Simulation summary

| Crystal | System | Method | Remark | Initial-state In 1s core-level binding energy shift relative to the In average in the defect-free film [eV] | Initial-state In 1s core-level shift (CLS) from the same atom's binding energy in the pristine structure [eV] |
|---|---|---|---|---|---|
| a-InGaZnO4 obtained at a quenching rate of 270 K ps⁻¹ | In atom (bonded to 5 O; 3.89 Å from the defect) at interstitial H (charge -1; as H on metal; nearest metals Zn at 1.7 Å, In at 1.8 Å, Zn at 2.9 Å, Ga at 3.2 Å and In at 3.4 Å) | r2SCAN | not checked against measurements; a learned potential made the glass; usually not the lowest form at this charge; includes a lasting rearrangement of the glass; without the cell's charged background, about 0.2 eV higher per unit of positive charge; with the core hole its sign may differ | -0.21 | -0.69 |